Relaxed structures from a DFT study of interstitial Cu at the threading mixed (a+c) dislocation in ZnO (P63mc)

They can include metastable forms and reference structures, such as a clean host or a free molecule. Learned potentials proposed many of the starting structures, and made any amorphous part.

The defect in the dipole's cell (CuO336Zn336, charge -1), relaxed in r2SCAN:
673
Lattice="19.4025 -19.5811 2.2742 19.1206 19.5811 -3.3933 0 0 10.4225" pbc="T T T"
O 17.133 12.1 -1.957
O 23.574 12.127 -1.958
O 21.911 9.304 -1.941
O 20.372 12.105 -1.885
Zn 28.369 7.487 -1.754
O 22.182 14.926 -1.767
O 15.732 14.956 -1.752
Zn 13.829 10.271 -1.652
O 18.968 14.913 -1.735
Zn 26.742 10.25 -1.592
Zn 15.418 7.352 -1.507
O 17.701 17.73 -1.502
O 20.912 17.722 -1.538
Zn 26.894 4.741 -1.367
Zn 25.165 7.485 -1.416
Zn 17.036 10.203 -1.392
Zn 23.529 10.26 -1.364
Zn 15.487 13.037 -1.362
Zn 25.201 13.059 -1.373
Zn 18.699 7.417 -1.299
Zn 21.958 7.457 -1.271
Zn 20.292 10.227 -1.298
Zn 23.739 4.684 -1.156
Zn 18.739 13.012 -1.238
Zn 21.983 13.04 -1.239
Zn 20.516 4.668 -1.112
Zn 20.58 15.832 -1.054
Zn 28.899 2.086 -1.046
Zn 17.354 15.833 -1.036
Zn 35.801 0.985 -0.886
Zn 32.541 1.314 -0.912
Zn 22.551 1.904 -0.865
Zn 25.748 1.916 -0.947
Zn 30.702 -0.572 -0.79
Zn 19.35 1.91 -0.84
Zn 19.32 18.632 -0.814
Zn 27.706 -0.855 -0.637
O 32.913 4.784 -0.645
O 8.469 1.949 -0.503
O 11.661 1.898 -0.531
Zn 34.603 3.78 -0.397
O 7.229 4.707 -0.281
Zn 13.016 0.57 -0.221
Zn 29.969 -3.623 -0.134
O 10.559 4.631 -0.126
O 9.028 7.465 -0.099
O 31.823 -4.452 -0.001
Zn 6.871 0.939 0.036
Zn 10.043 0.885 0.01
O 29.877 4.783 0.03
O 10.688 10.283 0.016
Zn 17.021 -3.74 0.143
Zn 3.68 0.926 0.071
O 12.312 7.386 0.162
O 28.272 7.542 0.21
Zn 5.599 3.741 0.264
Zn 8.845 3.723 0.314
O 13.96 4.414 0.349
O 13.878 10.299 0.344
Zn 31.648 -6.392 0.442
Zn 31.578 4.005 0.445
Zn 7.363 6.544 0.432
O 26.671 10.301 0.375
Zn 12.133 3.583 0.515
O 15.478 7.368 0.491
O 26.857 4.723 0.597
Zn 10.599 6.477 0.598
Zn 29.944 6.638 0.634
O 25.124 7.496 0.551
O 17.066 10.242 0.596
O 23.493 10.291 0.609
O 15.516 13.117 0.627
O 25.136 13.119 0.6
Zn 15.578 -6.575 0.694
O 12.353 -4.728 0.655
O 18.722 7.415 0.686
O 21.952 7.456 0.704
O 20.291 10.251 0.68
O 18.738 13.059 0.744
O 21.949 13.087 0.737
O 10.752 -7.492 0.821
O 17.246 4.559 0.772
O 23.738 4.66 0.817
Zn 12.23 9.283 0.785
Zn 28.343 9.389 0.834
O 33.887 -1.7 0.86
O 28.967 1.987 0.927
O 20.528 4.634 0.872
Zn 13.829 6.335 0.936
O 17.29 15.887 0.942
O 20.526 15.89 0.924
Zn 14.009 -9.354 0.959
Zn 33.449 -3.645 0.963
O 25.77 1.874 1.032
Zn 13.802 12.192 0.979
Zn 14.052 -3.911 1.056
O 35.788 1.014 1.094
O 32.584 1.353 1.06
O 19.363 1.842 1.144
O 22.567 1.859 1.116
Zn 26.78 6.608 1.091
Zn 15.408 9.269 1.087
Zn 25.132 9.358 1.148
O 7.605 -7.47 1.211
Zn 12.43 -6.589 1.239
O 9.312 -4.692 1.233
O 30.639 -0.557 1.163
O 16.157 1.727 1.172
Zn 28.496 3.858 1.162
O 19.258 18.692 1.163
O 27.662 -0.895 1.326
Zn 17.079 6.479 1.259
Zn 23.583 6.549 1.325
Zn 18.664 9.303 1.275
Zn 21.918 9.331 1.294
Zn 17.083 12.108 1.274
Zn 20.352 12.106 1.347
Zn 23.58 12.133 1.282
Zn 10.826 -9.344 1.421
O 24.511 -0.94 1.393
Zn 15.578 3.635 1.351
Zn 20.349 6.532 1.378
Zn 15.557 14.966 1.363
O 6.228 -4.638 1.504
O 11.331 -1.949 1.525
O 14.914 -1.378 1.546
O 18.104 -1.01 1.54
O 21.313 -0.949 1.455
Zn 35.559 -0.905 1.542
Zn 18.895 3.736 1.544
Zn 25.364 3.757 1.454
Zn 18.91 14.886 1.478
Zn 22.15 14.908 1.464
Zn 22.156 3.746 1.56
O 34.531 3.886 1.557
Zn 9.263 -6.576 1.728
O 23.305 -3.741 1.716
O 26.532 -3.736 1.669
O 8.182 -1.823 1.679
Zn 32.493 -0.631 1.666
O 12.967 0.592 1.734
Zn 27.435 1.023 1.718
Zn 17.659 17.676 1.724
Zn 20.873 17.686 1.686
Zn 10.959 -3.838 1.783
O 20.106 -3.75 1.833
O 4.991 -1.831 1.791
Zn 24.196 0.964 1.807
Zn 30.694 1.503 1.775
O 25.135 -6.542 1.942
O 29.85 -3.653 1.894
Zn 17.814 0.916 1.911
Zn 20.983 0.957 1.866
Zn 34.235 1.968 1.859
O 23.37 -14.876 1.978
O 21.891 -6.544 2.001
O 28.407 -6.536 2.016
Zn 29.345 -1.715 1.991
O 6.894 0.987 2.014
O 10.058 0.957 1.981
O 20.159 -14.87 2.07
O 21.905 -12.106 2.122
O 25.147 -12.098 2.076
O 23.563 -9.324 2.077
O 26.823 -9.315 2.1
O 16.954 -3.875 2.102
Zn 7.846 -3.711 2.117
Zn 22.935 -1.843 2.149
Zn 26.131 -1.836 2.097
Zn 14.851 0.637 2.098
O 3.694 0.966 2.052
O 20.336 -9.337 2.208
O 18.685 -6.588 2.22
Zn 19.748 -1.85 2.246
O 5.616 3.781 2.247
O 16.991 -14.817 2.285
O 18.695 -12.084 2.31
Zn 4.667 -3.717 2.275
Zn 13.047 -1.445 2.34
O 31.384 3.693 2.287
O 8.886 3.784 2.304
Zn 19.883 -18.673 2.409
O 31.677 -6.418 2.428
Zn 24.935 -4.631 2.409
Zn 28.168 -4.606 2.374
Zn 16.578 -1.966 2.364
Zn 9.838 -0.965 2.36
O 7.378 6.568 2.413
O 17.113 -9.325 2.498
Zn 21.738 -4.643 2.486
Zn 3.399 -0.929 2.529
Zn 6.611 -0.914 2.46
O 12.216 3.681 2.518
Zn 21.784 -15.864 2.582
Zn 23.53 -7.437 2.64
Zn 33.058 4.649 2.618
O 10.643 6.504 2.586
O 29.861 6.541 2.6
Zn 18.606 -15.863 2.72
Zn 23.539 -13.048 2.688
O 15.488 -12.069 2.651
Zn 25.195 -10.232 2.713
Zn 26.764 -7.415 2.659
O 15.487 -6.539 2.658
Zn 18.618 -4.69 2.695
Zn 11.739 1.751 2.688
Zn 5.301 1.888 2.735
Zn 8.506 1.882 2.731
Zn 20.332 -13.057 2.801
Zn 21.981 -10.254 2.771
Zn 28.428 -10.235 2.805
Zn 20.346 -7.465 2.784
Zn 2.099 1.863 2.783
O 12.28 9.281 2.783
O 28.27 9.327 2.8
O 13.921 -9.3 2.924
Zn 30.005 -7.386 2.861
Zn 31.508 -4.462 2.893
O 13.847 -3.653 2.91
Zn 7.244 4.673 2.948
O 13.887 6.33 2.939
Zn 18.781 -10.246 2.978
O 33.358 -3.623 3
O 13.854 12.214 2.989
Zn 17.157 -13.026 3.06
O 12.316 -12.041 3.129
Zn 17.163 -7.462 3.097
O 28.366 3.72 3.129
Zn 10.543 4.587 3.087
O 26.705 6.534 3.059
Zn 9 7.451 3.127
O 15.449 9.257 3.082
O 25.09 9.323 3.116
O 12.337 -6.497 3.207
Zn 15.502 -4.652 3.204
O 17.113 6.442 3.247
Zn 15.596 -10.237 3.335
Zn 30.055 4.711 3.283
O 23.54 6.499 3.298
O 18.68 9.289 3.258
O 21.906 9.308 3.269
Zn 10.62 10.27 3.251
O 17.104 12.126 3.265
O 20.364 12.109 3.327
O 23.571 12.129 3.253
O 10.738 -9.273 3.387
O 15.645 3.554 3.357
O 25.282 3.686 3.426
O 20.342 6.491 3.357
Zn 12.247 7.378 3.372
O 22.182 14.926 3.439
O 15.701 15.039 3.386
Zn 13.996 -12.98 3.501
O 35.462 -0.874 3.507
O 18.9 3.67 3.532
O 22.116 3.679 3.541
Zn 13.845 4.413 3.532
Zn 28.369 7.49 3.457
Zn 13.815 10.293 3.55
O 18.975 14.911 3.46
Zn 14.008 -7.46 3.571
O 32.421 -0.639 3.626
Zn 26.741 10.252 3.619
O 9.172 -6.499 3.694
O 10.812 -3.7 3.745
O 27.323 0.967 3.703
O 30.615 1.339 3.743
Zn 15.414 7.364 3.702
O 17.721 17.749 3.705
O 20.917 17.726 3.665
Zn 12.414 -10.207 3.789
O 20.926 0.881 3.844
O 24.113 0.89 3.789
O 34.222 2.077 3.831
Zn 26.889 4.749 3.842
Zn 25.162 7.49 3.795
Zn 17.024 10.222 3.813
Zn 23.525 10.262 3.846
Zn 15.459 13.108 3.809
Zn 25.199 13.061 3.837
Zn 12.523 -4.666 3.907
O 17.766 0.842 3.887
Zn 18.693 7.426 3.91
Zn 21.953 7.463 3.94
Zn 20.287 10.23 3.911
Zn 33.806 -1.913 4.013
O 29.177 -1.732 3.965
Zn 17.206 4.614 3.982
Zn 18.731 13.018 3.973
Zn 21.977 13.042 3.969
Zn 10.85 -7.444 4.069
O 7.749 -3.628 4.088
O 22.853 -1.913 4.127
O 26.035 -1.905 4.078
O 14.769 0.583 4.058
Zn 20.508 4.675 4.099
Zn 23.728 4.695 4.055
Zn 17.376 15.843 4.133
Zn 20.582 15.835 4.149
O 4.598 -3.652 4.249
O 19.676 -1.928 4.222
Zn 28.885 2.094 4.153
O 27.916 -4.717 4.347
O 16.569 -2.097 4.339
O 12.952 -1.308 4.301
O 9.74 -0.871 4.345
Zn 35.749 0.905 4.299
Zn 32.539 1.256 4.296
Zn 22.532 1.914 4.347
Zn 25.716 1.946 4.262
O 19.884 -18.629 4.39
O 24.8 -4.699 4.383
O 6.53 -0.838 4.438
Zn 30.618 -0.55 4.447
Zn 16.14 1.867 4.384
Zn 19.338 1.916 4.371
Zn 19.336 18.64 4.403
Zn 7.645 -7.454 4.458
Zn 9.343 -4.717 4.482
O 21.629 -4.702 4.457
O 3.333 -0.866 4.506
O 21.783 -15.827 4.56
O 23.473 -7.467 4.614
O 26.733 -7.453 4.641
Zn 24.454 -0.872 4.625
Zn 27.569 -0.773 4.581
O 32.917 4.769 4.568
O 18.58 -15.822 4.693
O 23.532 -13.023 4.665
O 21.941 -10.253 4.743
O 25.182 -10.233 4.692
O 18.495 -4.761 4.659
Zn 6.218 -4.655 4.745
Zn 21.28 -0.876 4.687
O 5.251 1.944 4.712
O 8.463 1.95 4.709
O 11.656 1.899 4.68
O 20.301 -13.033 4.774
O 28.44 -10.25 4.792
O 20.264 -7.491 4.752
O 31.009 -4.667 4.775
Zn 29.358 -3.499 4.75
Zn 11.249 -2.07 4.768
Zn 14.879 -1.296 4.776
Zn 18.081 -0.898 4.766
O 2.041 1.916 4.759
Zn 34.598 3.743 4.812
O 18.718 -10.248 4.945
O 29.993 -7.457 4.856
Zn 26.375 -3.665 4.949
Zn 8.142 -1.871 4.911
O 7.226 4.708 4.932
O 17.1 -12.997 5.023
Zn 23.234 -3.673 4.954
Zn 4.956 -1.865 5.021
Zn 13.011 0.571 4.991
O 17.057 -7.508 5.062
Zn 20.087 -3.67 5.07
O 10.557 4.633 5.086
O 9.029 7.473 5.118
Zn 18.313 -17.72 5.161
Zn 23.405 -14.91 5.215
Zn 21.891 -6.492 5.237
Zn 25.1 -6.491 5.165
O 15.327 -4.766 5.157
Zn 6.864 0.939 5.247
Zn 10.038 0.886 5.221
O 29.889 4.779 5.245
O 10.689 10.312 5.246
Zn 20.214 -14.92 5.314
Zn 25.153 -12.102 5.31
O 15.506 -10.268 5.299
Zn 23.569 -9.302 5.314
Zn 26.801 -9.297 5.33
Zn 28.336 -6.439 5.253
Zn 3.667 0.924 5.282
Zn 21.939 -12.115 5.363
Zn 17.009 -3.738 5.356
O 12.311 7.392 5.374
O 28.277 7.538 5.422
Zn 17.08 -14.886 5.535
O 13.894 -13.04 5.462
Zn 20.372 -9.318 5.451
O 13.894 -7.515 5.534
Zn 18.72 -6.535 5.465
Zn 5.595 3.74 5.476
Zn 8.843 3.723 5.526
O 13.888 10.297 5.545
Zn 18.761 -12.107 5.556
Zn 31.534 -6.434 5.599
O 13.958 4.414 5.561
Zn 7.364 6.546 5.645
O 26.674 10.298 5.586
Zn 17.18 -9.339 5.743
Zn 12.13 3.584 5.726
Zn 31.584 3.978 5.654
O 15.477 7.363 5.699
O 12.322 -10.262 5.753
O 26.857 4.723 5.809
Zn 10.6 6.479 5.81
Zn 29.95 6.635 5.846
O 25.126 7.493 5.762
O 17.073 10.225 5.802
O 23.496 10.286 5.819
O 15.563 13.125 5.809
O 25.143 13.116 5.81
Zn 15.578 -12.127 5.899
Zn 15.573 -6.571 5.904
O 12.353 -4.723 5.868
O 18.723 7.408 5.895
O 21.952 7.452 5.915
O 20.295 10.241 5.89
O 21.96 13.082 5.947
O 10.751 -7.49 6.032
O 33.944 -1.659 6.011
O 17.244 4.556 5.982
O 23.734 4.661 6.028
Zn 12.234 9.292 5.993
Zn 28.346 9.386 6.045
O 18.76 13.053 5.957
O 28.966 1.988 6.129
O 20.526 4.63 6.082
Zn 13.827 6.335 6.147
O 17.456 15.901 6.117
O 20.59 15.894 6.128
Zn 14.008 -9.352 6.17
O 25.754 1.887 6.244
Zn 13.845 12.178 6.18
Zn 14.049 -3.9 6.271
O 35.792 1.056 6.278
O 32.584 1.363 6.263
O 22.559 1.859 6.328
Zn 26.783 6.608 6.303
Zn 15.411 9.261 6.299
Zn 12.423 -12.107 6.375
O 7.603 -7.468 6.422
Zn 12.43 -6.585 6.449
O 9.311 -4.691 6.444
O 30.628 -0.548 6.397
O 16.155 1.725 6.384
O 19.358 1.84 6.355
Zn 28.5 3.861 6.366
Zn 25.136 9.355 6.36
O 19.312 18.706 6.378
Zn 31.324 -3.811 6.502
O 27.602 -0.835 6.545
Zn 17.078 6.475 6.47
Zn 23.584 6.549 6.538
Zn 18.671 9.293 6.487
Zn 21.923 9.326 6.507
Zn 17.111 12.08 6.474
Zn 23.59 12.127 6.492
Zn 10.826 -9.342 6.632
Zn 33.712 -3.518 6.604
O 24.485 -0.937 6.601
Zn 15.576 3.633 6.564
Zn 20.349 6.528 6.59
Zn 20.37 12.091 6.558
O 6.228 -4.637 6.713
O 29.464 -3.454 6.743
O 11.329 -1.947 6.736
O 21.301 -0.951 6.668
Zn 35.592 -0.854 6.729
Zn 25.361 3.767 6.673
Zn 15.882 14.873 6.697
Zn 19.015 14.868 6.703
Zn 22.192 14.898 6.679
O 14.907 -1.385 6.755
O 18.096 -1.012 6.752
Zn 32.507 -0.634 6.833
Zn 18.893 3.734 6.756
Zn 22.154 3.745 6.774
O 34.53 3.89 6.767
Zn 9.262 -6.575 6.938
O 23.279 -3.742 6.934
O 26.483 -3.733 6.928
O 8.181 -1.821 6.89
O 12.965 0.593 6.946
Zn 17.72 17.683 6.935
Zn 20.91 17.685 6.903
Zn 10.958 -3.836 6.993
O 20.093 -3.752 7.046
O 4.992 -1.829 7
Zn 24.189 0.967 7.023
Zn 27.421 1.074 6.956
Zn 30.698 1.515 6.99
O 18.242 -17.667 7.132
O 25.121 -6.543 7.15
Zn 17.811 0.915 7.125
Zn 20.978 0.956 7.081
Zn 34.234 1.97 7.077
O 23.363 -14.88 7.191
O 21.885 -6.548 7.214
O 6.894 0.99 7.224
O 10.056 0.96 7.192
O 20.143 -14.886 7.283
O 21.899 -12.115 7.335
O 25.147 -12.098 7.29
O 23.56 -9.331 7.291
O 26.827 -9.307 7.316
O 28.407 -6.467 7.254
O 16.947 -3.878 7.314
Zn 7.845 -3.71 7.327
Zn 26.104 -1.824 7.317
Zn 29.267 -1.596 7.281
Zn 14.85 0.634 7.308
O 3.695 0.97 7.261
O 20.333 -9.345 7.42
O 18.681 -6.592 7.431
Zn 22.92 -1.842 7.371
O 16.98 -14.834 7.498
O 18.689 -12.094 7.522
Zn 4.666 -3.715 7.482
Zn 19.738 -1.851 7.461
O 31.385 3.686 7.503
O 5.62 3.788 7.458
O 8.886 3.789 7.515
Zn 19.861 -18.686 7.62
O 31.701 -6.375 7.648
Zn 24.898 -4.641 7.634
Zn 16.571 -1.968 7.578
Zn 13.042 -1.442 7.554
Zn 9.836 -0.962 7.571
O 7.387 6.583 7.626
O 17.111 -9.331 7.709
Zn 21.719 -4.649 7.703
Zn 28.167 -4.543 7.697
Zn 3.402 -0.926 7.738
Zn 6.61 -0.911 7.67
O 12.214 3.683 7.729
Zn 21.775 -15.871 7.792
Zn 23.522 -7.445 7.849
Zn 26.767 -7.401 7.843
Zn 33.057 4.652 7.826
O 10.643 6.511 7.797
O 29.86 6.537 7.812
Zn 18.589 -15.894 7.925
Zn 23.537 -13.051 7.9
O 15.488 -12.077 7.864
Zn 25.197 -10.23 7.924
O 15.486 -6.544 7.869
Zn 18.608 -4.695 7.909
Zn 11.737 1.754 7.9
Zn 5.302 1.894 7.945
Zn 8.504 1.886 7.942
Zn 20.326 -13.071 8.011
Zn 21.977 -10.263 7.982
Zn 28.433 -10.225 8.024
Zn 20.34 -7.472 7.994
Zn 2.103 1.869 7.994
O 12.29 9.283 7.989
O 28.27 9.324 8.011
O 13.922 -9.304 8.135
Zn 30.022 -7.339 8.068
O 13.847 -3.656 8.127
Zn 18.778 -10.255 8.189
Zn 7.247 4.685 8.157
O 13.887 6.329 8.15
O 13.916 12.168 8.183
Zn 17.153 -13.043 8.271
O 12.32 -12.045 8.339
Zn 17.16 -7.469 8.307
O 28.365 3.702 8.337
Zn 10.542 4.593 8.298
O 26.707 6.525 8.271
Zn 9.009 7.478 8.334
O 15.463 9.241 8.294
O 25.093 9.319 8.328
O 12.338 -6.501 8.417
Zn 15.498 -4.658 8.417
Zn 10.656 10.32 8.446
Zn 15.595 -10.246 8.546
Cu 32.331 -4.652 8.462
Zn 30.049 4.705 8.492
O 17.119 6.434 8.458
O 23.545 6.49 8.511
O 18.691 9.278 8.47
O 10.741 -9.277 8.598
O 33.867 -3.447 8.574
O 15.646 3.551 8.57
O 25.293 3.665 8.646
O 20.348 6.484 8.569
Zn 12.248 7.382 8.583
Zn 13.996 -12.994 8.71
O 35.603 -0.766 8.7
O 18.906 3.665 8.745
Zn 13.845 4.412 8.743
Zn 14.008 -7.464 8.782
O 32.498 -0.563 8.795
O 22.124 3.671 8.754
O 9.176 -6.5 8.905
O 27.366 0.919 8.942
Zn 12.416 -10.212 9
O 10.815 -3.7 8.955
O 24.136 0.875 9.005
O 30.623 1.331 8.956
Zn 12.521 -4.671 9.118
O 17.775 0.839 9.1
O 20.94 0.875 9.059
O 34.241 2.107 9.053
Zn 17.211 4.607 9.194
Zn 10.852 -7.447 9.28
O 7.76 -3.629 9.298
O 22.897 -1.915 9.348
O 26.113 -1.906 9.296
O 29.345 -1.89 9.267
Zn 33.967 -1.666 9.315
O 14.774 0.579 9.266
O 19.697 -1.928 9.437
O 4.623 -3.651 9.457
O 12.958 -1.309 9.515
O 19.888 -18.621 9.599
O 24.925 -4.673 9.613
O 16.579 -2.098 9.553
O 9.747 -0.871 9.556
O 6.542 -0.837 9.649
Zn 16.146 1.863 9.595
Zn 7.65 -7.457 9.669
Zn 9.349 -4.72 9.694
O 21.68 -4.691 9.675
O 28.302 -4.597 9.693
O 3.358 -0.861 9.716
O 21.788 -15.82 9.77
O 23.499 -7.45 9.826
O 26.78 -7.412 9.833
Zn 24.514 -0.888 9.838
O 18.585 -15.809 9.897
O 23.539 -13.013 9.876
O 25.199 -10.212 9.903
O 18.517 -4.756 9.873
Zn 21.31 -0.885 9.897
O 5.261 1.946 9.922
O 20.307 -13.025 9.983
O 21.951 -10.243 9.954
O 28.465 -10.212 10.01
O 20.278 -7.484 9.962
Zn 6.234 -4.66 9.957
Zn 11.255 -2.071 9.98
Zn 14.886 -1.298 9.99
Zn 18.095 -0.903 9.977
O 2.061 1.925 9.969
O 30.101 -7.374 10.067
Zn 26.568 -3.67 10.112
Zn 8.151 -1.873 10.123
O 17.102 -12.993 10.234
O 18.723 -10.244 10.156
Zn 23.31 -3.682 10.16
Zn 4.974 -1.866 10.234
O 17.064 -7.506 10.273
Zn 20.118 -3.673 10.28
Zn 18.317 -17.706 10.363
Zn 23.409 -14.902 10.425
Zn 21.905 -6.489 10.449
Zn 25.128 -6.483 10.384
O 15.338 -4.768 10.37
Zn 20.217 -14.913 10.522
Zn 25.16 -12.087 10.52
O 15.509 -10.266 10.51
Zn 23.578 -9.29 10.524
Zn 26.815 -9.266 10.54
Zn 28.391 -6.446 10.453
Zn 21.944 -12.108 10.573
Zn 17.08 -14.885 10.743
O 13.894 -13.038 10.673
Zn 20.378 -9.313 10.662
O 13.897 -7.515 10.745
Zn 18.727 -6.534 10.676
Zn 18.764 -12.104 10.766
O 12.323 -10.263 10.965
Zn 17.183 -9.339 10.954
Zn 15.578 -12.126 11.108
Zn 12.421 -12.108 11.587
O 18.285 -17.626 12.338
